First-principles data

- Si-Si bond cleavage in SiH<sub>2</sub>(OH)-SiF<sub>3</sub> (a cluster model of silicon) by HF<sub>2</sub>⁻ in aqueous solution, 3 further explicit waters, etchant at 1 mol/L, associative path: r2SCAN-D4/SMD//B3LYP-D4 (remark: this method missed its lab check) Gibbs energy of the reactant complex relative to the separated reactants (25 °C) 1.5 kJ/mol, Gibbs energy of the first transition state relative to the separated reactants (Si-F forms, 25 °C) 19.9 kJ/mol, Gibbs energy of the first intermediate relative to the separated reactants (adduct, 25 °C) 0.6 kJ/mol, Gibbs energy of the second transition state relative to the separated reactants (Si-Si breaks, 25 °C) 17.1 kJ/mol, Gibbs energy of the second intermediate relative to the separated reactants (with the bond broken and a new group on the center, 25 °C) 9.5 kJ/mol, Gibbs energy of the third transition state relative to the separated reactants (Si-F forms and H transfer, 25 °C) 26.0 kJ/mol
- the aqueous cleavage of the Si-N bond of Si(OH)3-NHSiH3 (a cluster model of silicon nitride) by H2O2 (keeping its O-O bond), 3 further explicit waters, etchant at 1 mol/L, associative path: r2SCAN-D4/SMD//B3LYP-D4 (remark: this method missed its lab check) Gibbs energy of the reactant complex relative to the separated reactants (25 °C) 12.0 kJ/mol, Gibbs energy of the first intermediate relative to the separated reactants (adduct, 25 °C) 73.3 kJ/mol, Gibbs energy of the second intermediate relative to the separated reactants (adduct, 25 °C) 15.9 kJ/mol, Gibbs energy of the third transition state relative to the separated reactants (Si-N breaks, 25 °C) 30.3 kJ/mol, Gibbs energy of the product complex relative to the separated reactants (25 °C) -10.5 kJ/mol
- aqueous cleavage of the Si-H bond of Si(SiH3)(PH2)(OH)-H (a cluster model of silicon with phosphorus) by F⁻, 3 further explicit waters, etchant at 1 mol/L, associative path: LC-ωPBE-D3(BJ)/SMD//B3LYP-D4 (remark: this method missed its lab check) Gibbs energy of the reactant complex relative to the separated reactants (25 °C) 23.0 kJ/mol, Gibbs energy of the first transition state relative to the separated reactants (Si-F forms, 25 °C) 51.2 kJ/mol, Gibbs energy of the first intermediate relative to the separated reactants (adduct, 25 °C) 33.4 kJ/mol, Gibbs energy of the second intermediate relative to the separated reactants (with the bond broken and a new group on the center, 25 °C) 92.3 kJ/mol, Gibbs energy of the third transition state relative to the separated reactants (2 H transfers, 25 °C) 92.0 kJ/mol, Gibbs energy of the product complex relative to the separated reactants (25 °C) -38.0 kJ/mol
- Si–Cl bond rupture in liquid water by H2O attack on SiH<sub>2</sub>(SiH<sub>3</sub>)–Cl (a model cluster for halogen-etched Si), 3 further explicit waters, in pure water, associative path: PBE0-D3(BJ)/SMD//B3LYP-D4 (remark: this method missed its lab check) Gibbs energy of the reactant complex relative to the separated reactants (25 °C) 20.4 kJ/mol, Gibbs energy of the intermediate relative to the separated reactants (adduct, 25 °C) 16.4 kJ/mol, Gibbs energy of the second transition state relative to the separated reactants (Si-Cl breaks and 2 H transfers, 25 °C) 19.1 kJ/mol, Gibbs energy of the product complex relative to the separated reactants (25 °C) -2.8 kJ/mol
- Si(GeH<sub>3</sub>)<sub>2</sub>F-H + H2O (aqueous Si-H cleavage, SiGe cluster model), 3 further explicit waters, in pure water, associative path: ωB97M-V/SMD//B3LYP-D4 (remark: this method missed its lab check) Gibbs energy of the reactant complex relative to the separated reactants (25 °C) 16.4 kJ/mol, Gibbs energy of the intermediate relative to the separated reactants (adduct, 25 °C) 70.5 kJ/mol, Gibbs energy of the second transition state relative to the separated reactants (Si-H breaks and H transfer, 25 °C) 79.6 kJ/mol, Gibbs energy of the product complex relative to the separated reactants (25 °C) -64.8 kJ/mol
- Si nitride Si-N bond cleavage by H<sub>2</sub>F<sub>3</sub>⁻ (Si(NHSiH<sub>3</sub>)<sub>3</sub>-NH<sub>2</sub> cluster, aqueous phase), 3 further explicit waters, etchant at 1 mol/L, associative path: ωB97M-V/C-PCM//B3LYP-D4 (remark: this method missed its lab check) Gibbs energy of the reactant complex relative to the separated reactants (25 °C) 16.5 kJ/mol, Gibbs energy of the first transition state relative to the separated reactants (Si-F forms, 25 °C) 35.8 kJ/mol, Gibbs energy of the intermediate relative to the separated reactants (adduct, 25 °C) -29.2 kJ/mol, Gibbs energy of the second transition state relative to the separated reactants (Si-N breaks and H transfer, 25 °C) -11.7 kJ/mol, Gibbs energy of the product complex relative to the separated reactants (25 °C) -65.9 kJ/mol
- Si-Si bond cleavage in Si(SiH<sub>3</sub>)F<sub>2</sub>-SiH<sub>3</sub> (a cluster model of silicon) by HF in aqueous solution, 3 further explicit waters, etchant at 1 mol/L, associative path: LC-ωPBE-D3(BJ)/SMD//B3LYP-D4 (remark: this method missed its lab check) Gibbs energy of the reactant complex relative to the separated reactants (25 °C) 23.8 kJ/mol, Gibbs energy of the first transition state relative to the separated reactants (Si-F forms and H transfer, 25 °C) 24.7 kJ/mol, Gibbs energy of the intermediate relative to the separated reactants (adduct, 25 °C) 19.0 kJ/mol, Gibbs energy of the second transition state relative to the separated reactants (Si-Si breaks and 2 H transfers, 25 °C) 87.9 kJ/mol, Gibbs energy of the product complex relative to the separated reactants (25 °C) -86.5 kJ/mol
- the aqueous cleavage of the In-O bond of In(OH)2(H2O)-OZn(OH)(H2O)2 (a cluster model of an oxide of In, Ga, Zn or Sn, such as IGZO or ITO) by HF with H3O⁺, 3 further explicit waters, etchant at 1 mol/L, its parts already together, a path on which the metal first binds the new group: r2SCAN-D4/SMD//B3LYP-D4 (remark: this method missed its lab check; includes the metal's uptake of water; the metal may hold too few waters; forms with a further bridge, which can be much lower, were left out) Gibbs energy of the reactant complex relative to the separated reactants (25 °C) -106.1 kJ/mol, Gibbs energy of the first transition state relative to the separated reactants (In-F forms, 25 °C) -75.4 kJ/mol, Gibbs energy of the first intermediate relative to the separated reactants (with the bond whole and a new group other than water on the metal, 25 °C) -110.8 kJ/mol, Gibbs energy of the second transition state relative to the separated reactants (2 H transfers, 25 °C) -79.1 kJ/mol, Gibbs energy of the second intermediate relative to the separated reactants (with the bond whole and a new group other than water on the metal, 25 °C) -71.0 kJ/mol, Gibbs energy of the product complex relative to the separated reactants (25 °C) -86.6 kJ/mol
- Zr-N scission by HF<sub>2</sub>⁻ at an oxidized Zr nitride surface (aqueous, cluster model ZrF<sub>3</sub>-NHZr(OH)<sub>3</sub>), 3 further explicit waters, etchant at 1 mol/L, a path on which the metal first binds the new group: PBE0-D3(BJ)/SMD//B3LYP-D4 (remark: this method missed its lab check; includes the metal's uptake of water; the metal may hold too few waters; forms with a further bridge, which can be much lower, were left out) Gibbs energy of the reactant complex relative to the separated reactants (25 °C) -122.8 kJ/mol, Gibbs energy of the first transition state relative to the separated reactants (Zr-F forms, 25 °C) -101.1 kJ/mol, Gibbs energy of the first intermediate relative to the separated reactants (with the bond whole and a new group other than water on the metal, 25 °C) -173.3 kJ/mol, Gibbs energy of the second transition state relative to the separated reactants (Zr-F forms, 25 °C) -135.0 kJ/mol, Gibbs energy of the second intermediate relative to the separated reactants (with the bond whole and a new group other than water on the metal, 25 °C) -208.0 kJ/mol, Gibbs energy of the third transition state relative to the separated reactants (Zr-N breaks, 25 °C) -132.4 kJ/mol
- Ga-O bond scission by aqueous OH⁻ in Ga(OH)<sub>2</sub>(H<sub>2</sub>O)-OSi(OH)<sub>3</sub> (a model cluster for Ga silicate), 3 further explicit waters, etchant at 1 mol/L, hydrolysis: ωB97M-V/C-PCM//B3LYP-D4 (remark: this method missed its lab check; includes the metal's uptake of water; the metal may hold too few waters; forms with a further bridge, which can be much lower, were left out) Gibbs energy of the reactant complex relative to the separated reactants (25 °C) -87.4 kJ/mol, Gibbs energy of the transition state relative to the separated reactants (Ga-O breaks and 2 H transfers, 25 °C) -23.7 kJ/mol, Gibbs energy of the product complex relative to the separated reactants (25 °C) -68.0 kJ/mol
- aqueous-phase reaction of HF with the cyclic silicon nitride cluster Si(NH<sub>2</sub>)<sub>2</sub>NH(SiH<sub>2</sub>NH)<sub>2</sub> that breaks the Si–N bond of Si(NH<sub>2</sub>)<sub>2</sub>-NH, 3 further explicit waters, etchant at 1 mol/L, associative path: LC-ωPBE-D3(BJ)/SMD//B3LYP-D4 (remark: this method missed its lab check) Gibbs energy of the reactant complex relative to the separated reactants (25 °C) -7.6 kJ/mol, Gibbs energy of the first transition state relative to the separated reactants (Si-F forms, 25 °C) 19.1 kJ/mol, Gibbs energy of the first intermediate relative to the separated reactants (adduct, 25 °C) -27.5 kJ/mol, Gibbs energy of the second intermediate relative to the separated reactants (adduct, 25 °C) 10.2 kJ/mol, Gibbs energy of the third transition state relative to the separated reactants (H transfer, 25 °C) 12.9 kJ/mol, Gibbs energy of the third intermediate relative to the separated reactants (adduct, 25 °C) -7.9 kJ/mol
- aqueous cleavage of the Hf-O bond of Hf(OH)3-OTi(OH)3 (a cluster model of doped or mixed HfO2) by H2O2 (keeping its O-O bond), 3 further explicit waters, etchant at 1 mol/L, a path on which the metal first binds the new group: r2SCAN-D4/SMD//B3LYP-D4 (remark: this method missed its lab check; includes the metal's uptake of water; the metal may hold too few waters; forms with a further bridge, which can be much lower, were left out) Gibbs energy of the reactant complex relative to the separated reactants (25 °C) -57.1 kJ/mol, Gibbs energy of the first transition state relative to the separated reactants (Hf-O forms and 2 H transfers, 25 °C) -21.0 kJ/mol, Gibbs energy of the first intermediate relative to the separated reactants (with the bond whole and a new group other than water on the metal, 25 °C) -67.9 kJ/mol, Gibbs energy of the second transition state relative to the separated reactants (Hf-O forms and 2 H transfers, 25 °C) -36.3 kJ/mol, Gibbs energy of the second intermediate relative to the separated reactants (with the bond whole and a new group other than water on the metal, 25 °C) -50.0 kJ/mol, Gibbs energy of the third transition state relative to the separated reactants (Hf-O breaks, 25 °C) -8.4 kJ/mol
- aqueous cleavage of the Si-P bond of SiH2(OH)-PH2 (a cluster model of phosphorus-doped silicon) by F⁻, 3 further explicit waters, etchant at 1 mol/L, associative path: ωB97M-V/C-PCM//B3LYP-D4 (remark: this method missed its lab check) Gibbs energy of the reactant complex relative to the separated reactants (25 °C) 18.8 kJ/mol, Gibbs energy of the first transition state relative to the separated reactants (Si-F forms, 25 °C) 36.9 kJ/mol, Gibbs energy of the first intermediate relative to the separated reactants (adduct, 25 °C) 21.8 kJ/mol, Gibbs energy of the second transition state relative to the separated reactants (Si-P breaks, 25 °C) 29.3 kJ/mol, Gibbs energy of the second intermediate relative to the separated reactants (with the bond broken and a new group on the center, 25 °C) 19.1 kJ/mol, Gibbs energy of the third transition state relative to the separated reactants (H transfer, 25 °C) 21.7 kJ/mol
- the aqueous cleavage of the Si-Si bond of Si(OH)3-SiH3 (a cluster model of silicon) by F⁻, no further explicit waters, etchant at 1 mol/L, associative path: r2SCAN-D4/SMD//B3LYP-D4 (remark: this method missed its lab check; with so few waters the separated reactants lie too high, so the etchant seems too reactive) Gibbs energy of the reactant complex relative to the separated reactants (25 °C) -54.5 kJ/mol, Gibbs energy of the first transition state relative to the separated reactants (Si-F forms, 25 °C) -30.1 kJ/mol, Gibbs energy of the first intermediate relative to the separated reactants (adduct, 25 °C) -55.3 kJ/mol, Gibbs energy of the second transition state relative to the separated reactants (Si-Si breaks, 25 °C) -46.3 kJ/mol, Gibbs energy of the second intermediate relative to the separated reactants (with the bond broken and a new group on the center, 25 °C) -62.9 kJ/mol, Gibbs energy of the third transition state relative to the separated reactants (H transfer, 25 °C) -68.7 kJ/mol
- aqueous cleavage of the Si-H bond of Si-H at a corner of a ten-atom cage cut from silicon and capped with H, as on a (111) face (a cluster model of silicon) by F⁻, 3 further explicit waters, etchant at 1 mol/L, associative path: ωB97M-V/C-PCM//B3LYP-D4 (remark: this method missed its lab check) Gibbs energy of the reactant complex relative to the separated reactants (25 °C) 40.6 kJ/mol, Gibbs energy of the first transition state relative to the separated reactants (Si-F forms, 25 °C) 54.1 kJ/mol, Gibbs energy of the first intermediate relative to the separated reactants (adduct, 25 °C) 50.2 kJ/mol, Gibbs energy of the second transition state relative to the separated reactants (Si-H breaks, 25 °C) 141.2 kJ/mol, Gibbs energy of the second intermediate relative to the separated reactants (with the bond broken and a new group on the center, 25 °C) 131.0 kJ/mol, Gibbs energy of the third transition state relative to the separated reactants (2 H transfers, 25 °C) 137.2 kJ/mol
- HF-assisted hydrolysis of the Si-F bond of SiH(SiH<sub>3</sub>)<sub>2</sub>-F (cluster model of halogen-etched Si) in water, 3 further explicit waters, etchant at 1 mol/L, direct path with no adduct: ωB97M-V/C-PCM//B3LYP-D4 (remark: this method missed its lab check) Gibbs energy of the reactant complex relative to the separated reactants (25 °C) 33.3 kJ/mol, Gibbs energy of the transition state relative to the separated reactants (Si-O forms, Si-F breaks and 5 H transfers, 25 °C) 78.7 kJ/mol, Gibbs energy of the product complex relative to the separated reactants (25 °C) 62.1 kJ/mol
- Si–Si cleavage through NH<sub>3</sub>-assisted water attack on Si(SiH<sub>3</sub>)F<sub>2</sub>-SiH<sub>3</sub> (a molecular model of silicon) in aqueous solution, 3 further explicit waters, etchant at 1 mol/L, associative path: r2SCAN-D4/SMD//B3LYP-D4 (remark: this method missed its lab check) Gibbs energy of the reactant complex relative to the separated reactants (25 °C) 16.9 kJ/mol, Gibbs energy of the first transition state relative to the separated reactants (Si-O forms and 2 H transfers, 25 °C) 22.1 kJ/mol, Gibbs energy of the intermediate relative to the separated reactants (adduct, 25 °C) -20.8 kJ/mol, Gibbs energy of the second transition state relative to the separated reactants (Si-Si breaks and H transfer, 25 °C) 26.7 kJ/mol, Gibbs energy of the product complex relative to the separated reactants (25 °C) -128.7 kJ/mol
- wet-etch reaction in which HF<sub>2</sub>⁻(aq) splits the Si-Cl bond at a residual Cl site of SiO<sub>2</sub> represented by the cluster Si(OSiH<sub>3</sub>)<sub>3</sub>-Cl, 3 further explicit waters, etchant at 1 mol/L, associative path: ωB97M-V/SMD//B3LYP-D4 (remark: this method missed its lab check) Gibbs energy of the reactant complex relative to the separated reactants (25 °C) 36.3 kJ/mol, Gibbs energy of the first transition state relative to the separated reactants (Si-F forms, 25 °C) 39.3 kJ/mol, Gibbs energy of the intermediate relative to the separated reactants (adduct, 25 °C) 8.2 kJ/mol, Gibbs energy of the second transition state relative to the separated reactants (Si-Cl breaks, 25 °C) 17.1 kJ/mol, Gibbs energy of the product complex relative to the separated reactants (25 °C) -46.3 kJ/mol
- the aqueous cleavage of the Si-H bond of Si(SiH3)3-H (a cluster model of silicon) by HF, 3 further explicit waters, etchant at 1 mol/L, direct path with no adduct: r2SCAN-D4/SMD//B3LYP-D4 (remark: this method missed its lab check) Gibbs energy of the reactant complex relative to the separated reactants (25 °C) 31.6 kJ/mol, Gibbs energy of the transition state relative to the separated reactants (Si-F forms, Si-H breaks and 4 H transfers, 25 °C) 97.0 kJ/mol, Gibbs energy of the product complex relative to the separated reactants (25 °C) -11.9 kJ/mol
- Si–C bond-breaking reaction between H2O and the organosilicate low-k model compound Si(CH<sub>3</sub>)<sub>2</sub>(OH)-CH<sub>3</sub> in the aqueous phase, 3 further explicit waters, in pure water, dissociative path: PBE0-D3(BJ)/SMD//B3LYP-D4 (remark: this method missed its lab check) Gibbs energy of the reactant complex relative to the separated reactants (25 °C) 12.1 kJ/mol, Gibbs energy of the first transition state relative to the separated reactants (Si-C breaks and 3 H transfers, 25 °C) 191.1 kJ/mol, Gibbs energy of the intermediate relative to the separated reactants (with the bond broken and nothing in its place, 25 °C) 115.3 kJ/mol, Gibbs energy of the product complex relative to the separated reactants (25 °C) -79.5 kJ/mol
- Si–F bond scission by OH⁻(aq) in the Si(SiH<sub>3</sub>)<sub>3</sub>–F cluster representing a halogen-etched Si surface, 1 further explicit water, etchant at 1 mol/L, associative path: ωB97M-V/SMD//B3LYP-D4 (remark: this method missed its lab check; with so few waters the separated reactants lie too high, so the etchant seems too reactive) Gibbs energy of the reactant complex relative to the separated reactants (25 °C) 26.8 kJ/mol, Gibbs energy of the intermediate relative to the separated reactants (adduct, 25 °C) -42.8 kJ/mol, Gibbs energy of the second transition state relative to the separated reactants (Si-F breaks, 25 °C) -38.0 kJ/mol, Gibbs energy of the product complex relative to the separated reactants (25 °C) -51.3 kJ/mol
- reaction of H<sub>3</sub>PO<sub>4</sub> with the Si(OH)<sub>2</sub>O(SiH<sub>2</sub>O) ring (a cluster representing strained SiO<sub>2</sub>) in water that breaks the Si–O bond of Si(OH)<sub>2</sub>-O, 3 further explicit waters, etchant at 1 mol/L, associative path: PBE0-D3(BJ)/SMD//B3LYP-D4 (remark: this method missed its lab check) Gibbs energy of the reactant complex relative to the separated reactants (25 °C) 9.4 kJ/mol, Gibbs energy of the first transition state relative to the separated reactants (Si-O forms, 25 °C) 21.1 kJ/mol, Gibbs energy of the first intermediate relative to the separated reactants (adduct, 25 °C) -9.8 kJ/mol, Gibbs energy of the second intermediate relative to the separated reactants (adduct, 25 °C) 11.5 kJ/mol, Gibbs energy of the third transition state relative to the separated reactants (Si-O breaks and 2 H transfers, 25 °C) 17.4 kJ/mol, Gibbs energy of the product complex relative to the separated reactants (25 °C) -88.6 kJ/mol
- aqueous cleavage of the Si-F bond of Si(OSiH3)3-F (a cluster model of fluorinated SiO2) by water, 3 further explicit waters, in pure water, associative path: ωB97M-V/SMD//B3LYP-D4 (remark: this method missed its lab check) Gibbs energy of the reactant complex relative to the separated reactants (25 °C) 21.4 kJ/mol, Gibbs energy of the first transition state relative to the separated reactants (Si-O forms, 25 °C) 44.7 kJ/mol, Gibbs energy of the first intermediate relative to the separated reactants (adduct, 25 °C) 39.8 kJ/mol, Gibbs energy of the second transition state relative to the separated reactants (3 H transfers, 25 °C) 58.5 kJ/mol, Gibbs energy of the second intermediate relative to the separated reactants (adduct, 25 °C) 49.8 kJ/mol, Gibbs energy of the third intermediate relative to the separated reactants (adduct, 25 °C) 61.0 kJ/mol
- Si–Si scission by aqueous HF/H<sub>3</sub>O⁺ in SiH<sub>2</sub>(SiH<sub>3</sub>)-SiH<sub>3</sub> (Si cluster model), 3 further explicit waters, etchant at 1 mol/L, its parts already together, direct path with no adduct: r2SCAN-D4/SMD//B3LYP-D4 (remark: this method missed its lab check) Gibbs energy of the reactant complex relative to the separated reactants (25 °C) 33.7 kJ/mol, Gibbs energy of the transition state relative to the separated reactants (Si-F forms, Si-Si breaks and 3 H transfers, 25 °C) 138.8 kJ/mol, Gibbs energy of the product complex relative to the separated reactants (25 °C) -29.4 kJ/mol